Calculations on an In atom (bonded to 5 O; to 6 O without the defect; 3.33 Å from the defect) at an O vacancy holding two H (charge +2; as one H on metal and a hydroxyl; the missing O was bonded to 2 In and 2 Zn; nearest metals Zn at 1.7 Å, Zn at 1.9 Å, In at 2.9 Å, In at 3.4 Å and Ga at 3.5 Å) in amorphous InGaZnO4 quenched at 270 K/ps with LAK on r²SCAN geometries (remark: such values missed their lab check, which had only other elements; a learned potential made the glass; includes a lasting rearrangement of the glass) yield a ¹¹⁵In quadrupolar coupling constant C_Q of -305 MHz.